r2SCAN on HSE06 geometries predicts that Ir_{Zn} in ZnO (zinc monoxide) (charge +1, spin 1, about Cs symmetry, nucleus: Zn with 4 O at 1.96 to 1.99 Å, 3.19 Å from the atom with the most spin, mean of 2 alike) (remark: the isotropic part lacks core polarization) has an isotropic hyperfine coupling constant of ⁶⁷Zn of -2.74 MHz and a b(⁶⁷Zn) (hyperfine convention A∥ = a + 2b) of -0.43 MHz.